DFT results

| Crystal | Symmetry | System | Functional | Remark | Result |
|---|---|---|---|---|---|
| hydroxylated rutile SnO2(110), with 4.7 terminal OH and 4.7 bridging OH per nm² | - | reaction O-H* + O-SnBr3* → (O)2SnBr2* + HBr (later ligand exchange; following O-H* + SnBr4 → O-SnBr3* + HBr; the grafted Sn is bonded to one O and one OH of the surface), 1.29 nm² cell | r2SCAN+rVV10 | this method missed its lab check on barriers; sensitive to the slab's thickness | reaction barrier 1.15 eV; reverse activation barrier measured from the adsorbed final state 0.02 eV; energetic span of the reaction path, desorption included (largest rise from any state to a later one) 1.42 eV |
| reaction Co(iPr-amd)2* → Co(iPr-amd)* + iPr-amd* on Co/Si-terminated CoSi(100) | - | iPr-amd: N,N'-diisopropylacetamidinate | harmonic transition-state theory on optB88-vdW//rev-vdW-DF2 | the same calculation in rev-vdW-DF2 missed its lab check on barriers; close to its periodic image, so may depend on the cell's size; no saddle was found on the path | lg(k_rev/s⁻¹) at 300 °C, site-normalised, unit coverages 5.3 |
| tantalum nitride | P6̄m2, no. 187 | vacancy-mediated calcium diffusion, substituting for Ta, as a complex with a vacant Ta site | RPBE on r2SCAN geometries | the same calculation in r2SCAN missed its lab check; a structure wasn't relaxed in its final electronic state | activation energy of diffusion at a fixed vacancy concentration 2.80 eV |
| cubic gallium arsenide | - | gallium-site iridium, charge 0, spin 1, about Cs symmetry, nucleus: Ir with 4 As at 2.38 to 2.41 Å, part of the defect and with the most spin | DD-PBE0 on HSE06 geometries | transition-metal guests' couplings missed their lab check; the ground state is unsure; much of the isotropic part may be the PAW potential's error; the PAW potential made test molecules' isotropic parts too large; the orbital term is left out, and may be large; the isotropic part lacks core polarization | ¹⁹³Ir isotropic hyperfine coupling constant A_iso -25.5 MHz |
| Te-substituted AlAs (F-43m, 1.56% Te occupancy on the As site, 3.4×10²⁰ cm⁻³) | - | neutral dopants in a periodic supercell, undoped r2SCAN lattice parameters, without SOC | LAK on r2SCAN geometries | not checked against measurements | doped-to-undoped band velocity ratio at the Fermi surface, corrected for supercell band folding 1; Bloch spectral weight of the unfolded band at the Fermi level EF 97 %; tellurium admixture in the band at the Fermi energy 2.1 %; Fermi-surface band character from the original atom on the dopant site, before substitution 0.7 % |
| amorphous mixed oxide of indium, gallium and zinc in the atomic proportions 2:1:3 | - | O atom (bonded to 1 Ga and 2 Zn at 1.82 to 1.93 Å), defect-free, melt-quenched sample 5 | r2SCAN with semicore states | such values missed their lab check; a learned potential made the glass | ¹⁷O C_Q 4.82 MHz |
| the gas-phase dissociative ionization e⁻ + BMe3(SMe2) → BMe2(SMe2)⁺ + CH3 + 2 e⁻ | - | - | B2GP-PLYP-D3(BJ)//ωB97X-D3(BJ) | not checked against measurements | thermodynamic threshold energy at 0 K 8.55 eV |
| the sublimation 2 HgI2(s) → Hg2I4(g) | - | layered structure, space group I41/amd, 8 formula units per primitive cell | PBE0-D4//rev-vdW-DF2 | the same calculation in rev-vdW-DF2 missed its lab check on differences between like compounds | sublimation energy excluding zero-point and thermal contributions 166.1 kJ/mol; molar enthalpy of sublimation at T = 298 K 161.0 kJ/mol |
| α-cristobalite SiO₂(101) surface with 4.9 single silanol groups per nm² | - | band of the Mo-H stretch of MoH bonded to two N and O (one mode per cell) at the reacting site after the step O-Mo(NMe2)3* → O-MoH(NMe2)2* + MeN=CH2 (earlier: Mo(NMe2)4 binds at O-H and loses NMe2 as HNMe2), cell area 1.6 nm² | PBEsol | not checked against measurements; the product may have lower forms | absolute IR intensity A per cell (E-field perpendicular to the surface) 31 km/mol |
| cleavage of SiHCl₃* into SiCl₃* + H* on a tetragonal MoSi₂(112) slab terminated by Si and pre-covered by 1.8 C₆H₆ per nm² | - | surface cell area 1.65 nm² | rev-vdW-DF2 | this method missed its lab check on clean surfaces' barriers; only an estimate, as no saddle converged | ETS − EIS, with the adsorbed reactant as initial state 0.50 eV |
| β-Si₃N₄(0001) functionalized with NH₂ at 6.0/nm² and NH at 6.0/nm² | - | band of the symmetric C-H stretch of CH3 bonded to C (one mode per cell) at the reacting site after the step N-H* + Si(nPr)(OMe)3 → N-Si(nPr)(OMe)2* + MeOH, cell area 1.5 nm² | r2SCAN+rVV10 | the product may have lower forms | average length of the bonds undergoing the stretching vibration 1.095 Å; interatomic force constant along the bond axis, from the Cartesian Hessian 29.3 eV/Å² |
| trivalent Si center back-bonded to two Si atoms and one O atom near the Si(001)/HfSiO₄ interface | - | 0.6 Å into the Si from interface 2, the lower (001) face of Si against HfSiO4, total charge 0, reaction: Si-H → bare Si + H on a nearby anion | HSE06 | one path at one site in one model; this method missed its lab check | Ea,fwd 2.41 eV; backward barrier 0.57 eV; EFS − EIS 1.84 eV |
| bare (111) facet of Cu₂O | - | band of the Hf-Cl stretch of Cl bonded to Hf (mixed with the Cu-O stretch of O bonded to three Cu and Hf; one mode per cell) at the reacting site after the step HfCl4 → HfCl3* + Cl*, cell area 1.2 nm² | r2SCAN+rVV10 | not checked against measurements; another termination may be more stable; the product may have lower forms; less sure, as it couples to atoms that were held | absolute IR intensity A per cell (E-field perpendicular to the surface) 51 km/mol |
| WC | P-6m2 | dissolved Sn, rich limits set by the pure elements or spontaneous vacancies, ignoring other compounds | optB86b-vdW on r2SCAN geometries | not checked against measurements | activation energy for interstitial diffusion at equilibrium under W-rich conditions, referenced to the most stable site 10.33 eV; activation energy for interstitial diffusion at equilibrium under C-rich conditions, referenced to the most stable site 10.82 eV |
| Mo₃Al | Pm3̄n, no. 223 | solute Mg atoms, Δμi ≤ 0 and vacancy E_f ≥ 0 as the only bounds on the rich limits, no limits from other compounds | PBEsol on r2SCAN geometries | the same calculation in r2SCAN missed its lab check; this route is in doubt | activation energy for Mo-vacancy-mediated diffusion at equilibrium under Mo-rich conditions, referenced to the most stable site 7.07 eV; equilibrium activation energy for diffusion by the Mo vacancy mechanism, relative to its most stable site (Al-rich limit) 5.77 eV |
| ruthenium monosilicide | Pm3̄m, no. 221 | vacancy-mediated titanium diffusion, substitutional on the Ru site, paired with a Ru vacancy, chemical potentials limited by the elemental phases or spontaneous vacancy formation, competing compounds neglected | optB86b-vdW on r2SCAN geometries | the same calculation in r2SCAN missed its lab check; an upper bound; sensitive to the numerical settings; diffusion in real samples may be far faster | Ru-rich activation energy for diffusion via equilibrium vacancies 4.63 eV; Si-rich activation energy for diffusion via equilibrium vacancies 4.02 eV |
| unsupported (101̄1)-oriented slab of 6 cation layers from the P-3m1 hexagonal polymorph of La₂O₃ | - | 2×1 slab with H₂O adsorbed on both sides, 3 per 55 Å² on each, indexed to a 3.9 × 3.9 × 6.1 Å cell | r2SCAN+rVV10 | the same calculation in HSE06 missed its lab check; sensitive to the arrangement of H; the k-mesh can miss a band edge | ionisation energy from the bulk band edge (mean of both faces) 5.36 eV |
| wurtzite GaN | P63mc | In on Ga's site next to Li on Ga's site, charge -2, Cs symmetry, local vibrational mode: the 5th highest of 9, in a phonon gap | r2SCAN | its lab check passed, but had no case like this | harmonic wavenumber ν̃ 511 cm^-1 |
| hydroxylated MgO(111) surface (13.1 bridging OH/nm²) | - | band of the antisymmetric C-H stretch of CH3 bonded to N (3 modes per cell) at the reacting site after the step O-H* + Hf(NMe2)4 → O-Hf(NMe2)3* + HNMe2, cell area 0.9 nm² | r2SCAN+rVV10 | such values missed their lab check in r2SCAN+rVV10; the product may have lower forms | intensity-weighted mean harmonic frequency 3049 cm^-1; anharmonic vibrational frequency in the Morse approximation 2914 cm^-1; ν̃_harm with H replaced by ²H 2252 cm^-1 |
| Ir(111)/Pca2_1-Hf₀.₅Zr₀.₅O₂(111)/Ir(111) junction in short circuit | - | 6 cation planes thick, ordered alloy, fcc Ir strained to fit the film, abrupt single-domain model, polarization counted from cubic fluorite, with 1 O added for each outermost cation at its top interface | PBEsol on r2SCAN+rVV10 geometries | not checked against measurements; such voltages were far off in lab checks, mostly with the wrong sign | V_built-in (top-electrode minus bottom-electrode electron barrier, zero electric displacement) 0.80 V |
| interstitial O close to the interface of Al₂O₃ on the As-terminated (001) surface of In₀.₅Ga₀.₅As | - | 8.6 Å into the In0.5Ga0.5As from interface 1, the upper As-terminated (001) face of In0.5Ga0.5As against Al2O3, bonded to 1 As + 1 Ga at charge 0, bonded to 2 Ga + 2 In at charge -2 | HISS | one site in one model; shallow levels aren't counted | charge state stable throughout the band gap of In₀.₅Ga₀.₅As 0.00 e |
| interstitial hydrogen in amorphous indium tungsten oxide (In:W = 5:1) | - | 165-atom supercell, sample 5, EF at the CBM, referenced to ½H₂ | HSE06 (relaxed in HSE06) | a learned potential made the glass; the activation energy is too high, to judge by measurements on In-Ga-Zn oxides | E_f + Em (lowest formation energy, long-range migration barrier), q = +1 0.37 eV |
| amorphous In-Zn oxide (In:Zn = 5:1) | - | O atom (bonded to 4 In; 3.84 Å from the defect) at an O vacancy holding two H (charge 0; as two H on metals; the missing O was bonded to 3 In; nearest metals In at 2.0 Å, In at 2.3 Å, In at 2.5 Å, Zn at 2.9 Å and In at 3.4 Å) | r2SCAN | not checked against measurements; a learned potential made the glass; with the core hole its sign may differ | initial-state contribution to the O 1s binding energy shift from the average over O atoms in the defect-free film 0.14 eV; initial-state ΔBE(O 1s) vs. the same atom without the defect 0.00 eV |
| GaN in the NaCl (B1) structure containing 8.33% magnesium and 4.17% tantalum on the metal sites | - | stress-free, Ga₄₂Mg₄Ta₂N₄₈ SQS supercell, one configuration | r2SCAN+rVV10 | - | effective coordination number (ECN) of Ga 5.9; mean interatomic distance from Ga to its bonded neighbors 2.106 Å; effective coordination number (ECN) of Ta 5.8; mean interatomic distance from Ta to its bonded neighbors 2.087 Å; effective coordination number (ECN) of Mg 6.0; mean interatomic distance from Mg to its bonded neighbors 2.185 Å |
| the reaction HfCp2* → Hf(Cp)* + (Cp)* on Si-terminated HfSi(210) (axes b < c < a) | - | - | RPBE//rev-vdW-DF2 | this method puts whole depositions too far uphill | surface reaction energy ΔE, each adsorbate in its own cell -0.43 eV |
| alpha-quartz germanium dioxide | - | germanium vacancy defect, net magnetization 0 μB (q = -2), 1 μB (q = -3), metastable geometry for q = -2 | DD-r2SCAN | one charge is never the lowest (negative U); an unsure charge correction | total mass-weighted distortion ΔQ (-2/-3) 20.48 amu^½ Å; largest single-atom relaxation between charge states -2 and -3 1.69 Å |
| one additional Ge atom in an sp²-bonded amorphous BN network | - | in charge state 0, mean value across supercells | DD-PBE0 on r2SCAN geometries | not checked against measurements; the glass is a bond-switching model; the guest binds to a flaw of the glass in some cells; a lower path may be missing; the glass settles at the lowest site, which raises the barrier; may be too low, as a lower state was found | barrier for 10 Å migration out of its deepest site 3.91 eV |
| InGaZnO₄ in a low-density amorphous state at 5.53 g/cm³ | - | O atom (neighbours In at 2.05 Å (which has 5 O), In at 2.05 Å (4 O), In at 2.19 Å (6 O); 3.08 Å from the defect) at an O vacancy with one H 2.4 Å away (charge 0; as H on metal; the missing O was bonded to 2 In and 1 Zn; the metals nearest to the vacant site are In at 1.9 Å, In at 2.3 Å, Zn at 2.4 Å, In at 3.2 Å and Zn at 3.3 Å) | HSE06 on r2SCAN geometries | not checked against measurements; a learned potential made the glass; this form is never the stable one in HSE06 | A_iso(¹⁷O) -34.1 MHz; smallest-magnitude principal component of the oxygen-17 hyperfine interaction -17.4 MHz; principal ¹⁷O hyperfine coupling constant of intermediate magnitude -18.5 MHz; largest-magnitude principal value of the ¹⁷O hyperfine tensor -66.3 MHz |
| surface reaction CH₃CH(CH₃)OH_ads → CH₃CH(CH₃)O_ads + H_ads on Ru(0001) with 2.0 × 10¹⁴ cm⁻² of preadsorbed CH₂CHCHCH₂ | - | surface cell area 1.02 nm² | rev-vdW-DF2 | - | dTS(O-H), breaking bond 1.42 Å; ν‡ (magnitude of the imaginary frequency, fixed slab) 1100 cm^-1; Bader charge on the adsorbate in the transition state (net) -0.40 e; zero-point vibrational energy correction to the forward reaction barrier -0.23 eV |
| hydroxylated (11̄02) face of α-Al₂O₃ with 4.1 singly coordinated and 4.1 multiply coordinated OH groups per nm² | - | band of the O-H stretch of OH bonded to Al and Hf (the higher in wavenumber of 2 such; one mode per cell) at the reacting site after the step O-H* + HfCl4 → O-HfCl3* + HCl, cell area 1.2 nm² | rev-vdW-DF2 | such values missed their lab check in r2SCAN+rVV10; the product may have lower forms | band position (harmonic approximation) 3671 cm^-1 |
| titanium disilicide | Cmcm, no. 63 | bromine trapped by the titanium vacancy, Br adjacent to 8 Si | r2SCAN | - | Br vibrational energy ħω (lowest of three modes, frozen host lattice) 17 meV; second-lowest of the three local vibrational mode energies of Br (host atoms fixed) 17 meV; ħω_max of the three Br modes (fixed host) 24 meV |
| beta-ZrF₄ (1̄11) | - | reaction Zr(Me2amd)3* + F* → Zr vacancy + ZrF(Me2amd)3(g) (Me2amd = N,N'-dimethylacetamidinate) at a top Zr atom (originally bonded to 6 F), 1.80 nm² surface cell | HSE06-D3(BJ)//r2SCAN+rVV10 | not checked against measurements | desorption energy of the volatile etch product 3.02 eV |